With r2SCAN, we obtain for substitutional Co at the Ni site of the Σ5 (310)[001] symmetric tilt grain boundary in CsCl-type NiAl (one Ni atom replaced by solute per 0.78 nm² of GB, 1.2 Å from the boundary plane) (remark: not checked against measurements) a segregation energy E$_{seg}$ (zero: solute substituting in bulk NiAl, negative: bound) of 0.16 eV. With r2SCAN, we obtain for Si replacing Al at the coincidence interface of NiAl(110) with O-terminated α-quartz SiO$_{2}$(0001) (solute replacing Al, d = 1.4 Å from the interface plane, solute density 1/1.74 nm⁻², coincidence cell 15:8, twist 30°, ε(SiO$_{2}$) = 2.9%, 0.8%) (remark: not checked against measurements; an idealized interface, with no sites tried inside the SiO2; the partner has distorted) a segregation energy E$_{seg}$ (zero: solute substituting in bulk NiAl, negative: bound) of -0.54 eV.